{"formula": "hexagonal MoP(11-20) surface", "case": "film 8.0 angstroms in thickness", "xc": "PBE", "work function φ [eV]": 4.5}
{"formula": "ordered In₀.₅Ga₀.₅Te", "sg": "R-3m, #166", "case": "neutral point defect Inᵢ, 28-atom supercell", "xc": "PBEsol", "near-Fermi-level density of states (DOS, window half-width ≈ 0.4 eV) [states/eV per atom]": 0.435}
{"formula": "CoSbS(0 0 1) surface", "sg": "P2₁3, #198", "case": "film 11.5 angstroms in thickness", "xc": "PET-OMat-S (machine-learned potential)", "surface formation energy [J/m²]": 0.8}
{"formula": "Pb₃ZrTi₂O₉", "sg": "Pm, #6", "xc": "PBEsol", "formation enthalpy [eV/atom]": -2.4}
{"formula": "CoNiAl₂(1 1 0) surface", "sg": "P4/mmm, #123", "case": "film 8.0 angstroms in thickness", "xc": "PBEsol", "near-Fermi-level density of states (DOS, window half-width ≈ 0.2 eV) [states/eV per atom]": 0.632}
{"formula": "L11 NiCu(10-10) surface", "case": "film 4.3 angstroms in thickness", "xc": "PBEsol", "work function φ [eV]": 5.0}
{"formula": "SnGe₂STe₂(0 1 0) surface", "sg": "Cm, #8", "case": "film 6.3 angstroms in thickness", "xc": "PBE0@PBE", "electron affinity (EA) [eV]": 3.7}
{"formula": "In3AlO6", "sg": "Cm", "xc": "RPBE", "remark": "doubtful: it includes the strain energy of another functional's geometry", "formation enthalpy [eV/atom]": -1.6}
{"formula": "monoclinic HfO₂", "sg": "P2₁/c, #14", "case": "point defect F_O (4-fold site), dopant: F, 12.5%", "xc": "WC", "total spin magnetic moment of the cell [μB]": 1, "maximum local spin moment [μB]": 0.080}
{"formula": "CsI₃(0 0 1) surface", "sg": "Pnma, #62", "case": "film 15.1 angstroms in thickness", "xc": "r2SCAN", "ionization energy [eV]": 6.2}
{"formula": "Hg2In", "sg": "I4/mmm", "case": "(100) surface, 5.5 Å film", "xc": "PBEsol", "work function φ [eV]": 3.9}
{"formula": "InNbP₂Br₂", "sg": "Pm, #6", "case": "sheet, 2-layer-thick film", "xc": "LDA", "theoretical E_gap [eV]": 0.2}
{"formula": "TiO₂-II", "sg": "Pbcn, #60", "case": "point defect P_O, 1 out of 16", "xc": "r2SCAN", "remark": "doubtful: it includes the strain energy of another functional's geometry", "substitution energy [eV]": 6.8}
{"formula": "ordered GaTe₀.₅Se₀.₅", "sg": "R3m, #160", "case": "sheet, 3-layer-thick film", "xc": "PBE+D3(BJ)", "energy of cleavage [J/m²]": 0.3}
{"formula": "MnAu₄(1 1 0) surface", "sg": "I4/m, #87", "case": "film 9.1 angstroms in thickness", "xc": "PBEsol", "avg. NN distance r_NN [Å]": 2.742, "extent of the slab's atomic coordinates along the surface normal [Å]": 7.899, "min. internuclear distance [Å]": 2.690}
{"formula": "SiGe", "sg": "P-3m1", "case": "(11-20) surface, 11.9 Å film, hydrogen-capped", "xc": "HSEsol", "theoretical direct gap E_g,dir [eV]": 1.671}